According to r2SCAN+rVV10 and r2SCAN, Ba2MgAsP (space group Cmc2_1) (remark: signs depend on the cell's orientation) has a piezoelectric stress coefficient e15 of -0.07 C/m2, a piezoelectric stress coefficient e24 of -0.35 C/m2, a piezoelectric stress coefficient e31 of -0.02 C/m2, a piezoelectric stress coefficient e32 of -0.35 C/m2 and a piezoelectric stress coefficient e33 of 0.45 C/m2.
According to r2SCAN, Ba3SrMo4O16 (space group P1) (remark: signs depend on the cell's orientation) has a piezoelectric stress coefficient e11 of 0.00 C/m2, a piezoelectric stress coefficient e12 of 0.03 C/m2, a piezoelectric stress coefficient e13 of -0.05 C/m2, a piezoelectric stress coefficient e14 of -0.04 C/m2, a piezoelectric stress coefficient e15 of 0.02 C/m2 and a piezoelectric stress coefficient e16 of 0.05 C/m2.
According to r2SCAN, Ag3SbS4 (space group Pmn2_1) (remark: signs depend on the cell's orientation) has a piezoelectric stress coefficient e15 of 0.19 C/m2, a piezoelectric stress coefficient e24 of 0.20 C/m2, a piezoelectric stress coefficient e31 of 0.20 C/m2, a piezoelectric stress coefficient e32 of 0.29 C/m2 and a piezoelectric stress coefficient e33 of -0.49 C/m2.
According to r2SCAN+rVV10 and r2SCAN, Sr4Bi2O (space group I4mm) (remark: signs depend on the cell's orientation) has a piezoelectric stress coefficient e15 of 0.01 C/m2, a piezoelectric stress coefficient e31 of -0.16 C/m2 and a piezoelectric stress coefficient e33 of 2.28 C/m2.
At the r2SCAN and HSE06 level, CrAsS (space group P213) (remark: signs depend on the cell's orientation) shows a piezoelectric stress coefficient e14 of -0.12 C/m2.
At the r2SCAN+rVV10 and r2SCAN level, Cs2TeO3 (space group P321) (remark: signs depend on the cell's orientation) shows a piezoelectric stress coefficient e11 of 0.29 C/m2 and a piezoelectric stress coefficient e14 of 0.06 C/m2.
According to r2SCAN+rVV10 and r2SCAN, BaZnGeSe4 (space group Ama2) (remark: signs depend on the cell's orientation) has a piezoelectric stress coefficient e15 of -0.11 C/m2, a piezoelectric stress coefficient e24 of 0.10 C/m2, a piezoelectric stress coefficient e31 of -0.10 C/m2, a piezoelectric stress coefficient e32 of 0.11 C/m2 and a piezoelectric stress coefficient e33 of 0.00 C/m2.
At the r2SCAN level, ZnBe2Se3 (space group Cc) (remark: signs depend on the cell's orientation) shows a piezoelectric stress coefficient e11 of -0.12 C/m2, a piezoelectric stress coefficient e12 of 0.11 C/m2, a piezoelectric stress coefficient e13 of 0.00 C/m2, a piezoelectric stress coefficient e15 of -0.08 C/m2, a piezoelectric stress coefficient e24 of -0.07 C/m2 and a piezoelectric stress coefficient e26 of 0.10 C/m2.
At the r2SCAN level, SbB3O6 (space group C2) (remark: signs depend on the cell's orientation) shows a piezoelectric stress coefficient e14 of 0.07 C/m2, a piezoelectric stress coefficient e16 of -0.65 C/m2, a piezoelectric stress coefficient e21 of -0.70 C/m2, a piezoelectric stress coefficient e22 of -0.57 C/m2, a piezoelectric stress coefficient e23 of -0.35 C/m2 and a piezoelectric stress coefficient e25 of 0.08 C/m2.
At the r2SCAN level, Sr6Nb2O11 (space group P1) (remark: signs depend on the cell's orientation) shows a piezoelectric stress coefficient e21 of 0.05 C/m2, a piezoelectric stress coefficient e22 of -0.17 C/m2, a piezoelectric stress coefficient e23 of 0.09 C/m2, a piezoelectric stress coefficient e24 of -0.02 C/m2, a piezoelectric stress coefficient e25 of -0.09 C/m2 and a piezoelectric stress coefficient e26 of -0.03 C/m2.
According to r2SCAN+U and HSE06, SrMnIrO6 (space group P312) (remark: signs depend on the cell's orientation) has a piezoelectric stress coefficient e14 of -0.19 C/m2 and a piezoelectric stress coefficient e22 of 0.09 C/m2.
According to r2SCAN+rVV10 and r2SCAN, YInTeS (space group R3m) (remark: signs depend on the cell's orientation) has a piezoelectric stress coefficient e15 of 0.42 C/m2, a piezoelectric stress coefficient e22 of 0.05 C/m2, a piezoelectric stress coefficient e31 of 1.03 C/m2 and a piezoelectric stress coefficient e33 of 0.30 C/m2.